crystal; symmetry; method; remark; result
Ca₄TiO₅; No. 1; r²SCAN+U; -; "largest atomic moment 1.25 μB; magnetisation 0.02 T"
LiZn₂CoMn₂O₈; No. 96; r²SCAN+U; the magnetic order is undecided; "largest atomic moment 2.58 μB; magnetisation 0.00 T; lead of parallel spins over the best other order 0.0 meV per magnetic atom"